- wurtzite ZnS (space group P6<sub>3</sub>mc, #186): SG4 lowest q = 0 optical phonon frequency ν<sub>opt</sub> (minus sign if imaginary) 65.50 1/cm, average high-frequency dielectric constant 5.954, direction-averaged n(0) 2.440, extraordinary minus ordinary refractive index 0.026 [measured: ZnS (phase not stated): electronic permittivity = 5.13 (single crystal, square of refractive index extrapolated to long wavelength, prism refraction), refractive index = 2.3 (visible spectrum); ZnS (wurtzite, P63mc): size of the birefringence = 0.004 (single crystal, at 1400 nm)]
- CaAgGaSe<sub>2</sub>S (space group P1, #1): PET-OMat-S (machine-learned potential) lowest q = 0 optical phonon frequency ν<sub>opt</sub> (minus sign if imaginary) 31.48 1/cm
- BaAlBO<sub>3</sub>F<sub>2</sub> (space group P6<sub>3</sub>/m, #176): DFT-r2SCAN lowest q = 0 optical phonon frequency ν<sub>opt</sub> (minus sign if imaginary) 77.92 1/cm, average κ<sub>L</sub> at 300 K 2.821 W/mK, lattice thermal conductivity κ<sub>L</sub> along c at 300 K 2.441 W/mK, mean κ<sub>lat</sub> of the monoisotopic crystal at T = 300 K 2.860 W/mK
- MgZnGa (space group F-43m, #216): DFT-HSE06 lowest q = 0 optical phonon frequency ν<sub>opt</sub> (minus sign if imaginary) 148.7 1/cm
- RbK3Zn2As2H2 (space group Pm): DFT-r2SCAN lowest q = 0 optical phonon frequency ν<sub>opt</sub> (minus sign if imaginary) 49.37 1/cm, average high-frequency dielectric constant 5.159, direction-averaged n(0) 2.271
- Zr<sub>2</sub>Al<sub>3</sub>Ge (space group Pmm2, #25): DFT-r2SCAN lowest q = 0 optical phonon frequency ν<sub>opt</sub> (minus sign if imaginary) 96.13 1/cm
- ZnAl<sub>2</sub>S<sub>4</sub> (space group R-3m, #166): HSE06+D3(BJ) lowest q = 0 optical phonon frequency ν<sub>opt</sub> (minus sign if imaginary) 58.14 1/cm
- NiSi<sub>2</sub> (space group Fm-3m, #225), (110) biaxial strain, ε = -1.5%: GFN1-xTB (tight binding) lowest q = 0 optical phonon frequency ν<sub>opt</sub> (minus sign if imaginary) 151.1 1/cm